* triclinic C3Ge2Si2Sn (space group No. 1): RPA@r²SCAN enthalpy of mixing ΔH_mix from the I-4 end members SnGe5Si2 and SnC5Si2 38.86 meV/atom